Simulation summary

When the first transition state in the aqueous cleavage of the Ga-O bond of Ga(OH)2(H2O)-OGa(OH)2(H2O) (a cluster model of Ga2O3) by HBr (3 further explicit waters, etchant at 1 mol/L, its parts already together, a path on which the metal first binds the new group; at this point: Ga-Br forms) is calculated with B3LYP-D4/C-PCM, the Ga(central)–O(leaving) bond length is 1.923 Å, the abs(ν_imag) is 32 cm⁻¹, the incipient Ga–Br bond length is 3.181 Å and the entering group–reaction centre–leaving group angle is 73 deg.
When the second transition state in the aqueous cleavage of the Ga-O bond of GaF2(H2O)-OGa(OH)2(H2O) (a cluster model of Ga2O3) by H2O2 (keeping its O-O bond) (3 further explicit waters, etchant at 1 mol/L, a path on which the metal first binds the new group; at this point: Ga-O breaks) is calculated with B3LYP-D4/C-PCM, the Ga(central)–O(leaving) bond length is 3.126 Å and the abs(ν_imag) is 48 cm⁻¹.
When the first transition state in the aqueous cleavage of the Ga-O bond of Ga(OH)2(H2O)-OZn(OH)(H2O)2 (a cluster model of an oxide of In, Ga, Zn or Sn, such as IGZO or ITO) by oxalic acid (3 further explicit waters, etchant at 1 mol/L, a path on which the metal first binds the new group; at this point: Ga-O forms) is calculated with B3LYP-D4/C-PCM (remark: the vibrations don't confirm a saddle), the Ga(central)–O(leaving) bond length is 1.877 Å, the abs(ν_imag) is 23 cm⁻¹, the incipient Ga–O bond length is 3.053 Å and the entering group–reaction centre–leaving group angle is 78 deg.
We ran B3LYP-D4/C-PCM on the intermediate in the aqueous cleavage of the Ga-O bond of Ga(OH)2(H2O)-OIn(OH)2(H2O) (a cluster model of an oxide of In, Ga, Zn or Sn, such as IGZO or ITO) by HF (3 further explicit waters, etchant at 1 mol/L, a path on which the metal first binds the new group; at this point: with the bond whole and a new group other than water on the metal) and found that its Ga(central)–O(leaving) bond length is 1.923 Å, its length of the new Ga-F bond is 1.948 Å and its angle of the new bond relative to the bond to the leaving group is 90 deg.
We ran ωB97X-D3(BJ) on gaseous Ga(OEt)3 (name: triethoxogallium) and found that its distance between the central Ga atom and a coordinating O atom is 1.774 Å and its O–Ga–O angle is 120 deg.
We ran ωB97X-D3(BJ) on gaseous Ga(OH2)⁺ (singlet, cation of: aquagallium) and found that its Ga–O interatomic distance is 2.236 Å.
When the transition state of the first step in aqueous-phase Ga-O cleavage of the Ga2O3 model compound Ga(OH)2(H2O)-OGa(OH)2(H2O) by Cl⁻ (3 further explicit waters, etchant at 1 mol/L, a path on which the metal first binds the new group; at this point: Ga-Cl forms and H transfer) is calculated with B3LYP-D4/C-PCM, the Ga(central)–O(leaving) bond length is 1.950 Å, the abs(ν_imag) is 144 cm⁻¹, the incipient Ga–Cl bond length is 2.692 Å and the entering group–reaction centre–leaving group angle is 80 deg.
When TS1 for Ga-O cleavage of Ga(OH)F(H2O)-OGa(OH)2(H2O) (Ga2O3 cluster model) by HF + H3O⁺ in aqueous solution (3 further explicit waters, etchant at 1 mol/L, its parts already together, a path on which the metal first binds the new group; at this point: Ga-F forms) is calculated with B3LYP-D4/C-PCM, the Ga(central)–O(leaving) bond length is 1.929 Å, the abs(ν_imag) is 65 cm⁻¹, the incipient Ga–F bond length is 2.953 Å and the entering group–reaction centre–leaving group angle is 75 deg.
We ran PBE0-D3(BJ) on gaseous Ga(dmap) (dmap: 1-dimethylamino-2-propoxo) and found that its r(Ga-O) between the central atom and the ligand is 1.857 Å, its r(Ga-N) between the central atom and the ligand is 2.415 Å, its IAO charge on the central Ga is 0.32 e and its Bader partial charge on the Ga centre is 0.65 e.
When gaseous Ga(OH)2 is calculated with PBE0-D3(BJ), the r(Ga-O) between the central atom and the ligand is 1.790 Å, the IAO charge on the central Ga is 0.83 e and the Bader partial charge on the Ga centre is 1.21 e.
When the intermediate in the aqueous cleavage of the Ga-O bond of Ga(OH)F(H2O)-OGa(OH)2(H2O) (a cluster model of Ga2O3) by HF with H3O⁺ (3 further explicit waters, etchant at 1 mol/L, its parts already together, a path on which the metal first binds the new group; at this point: with the bond whole and a new group other than water on the metal) is calculated with B3LYP-D4/C-PCM, the Ga(central)–O(leaving) bond length is 1.970 Å.
When the second intermediate in the aqueous cleavage of the Ga-O bond of Ga(OH)2(H2O)-OGa(OH)2(H2O) (a cluster model of Ga2O3) by two HF (3 further explicit waters, etchant at 1 mol/L, its parts already together, a path on which the metal first binds the new group; at this point: with the bond whole and a new group other than water on the metal) is calculated with B3LYP-D4/C-PCM, the Ga(central)–O(leaving) bond length is 1.986 Å.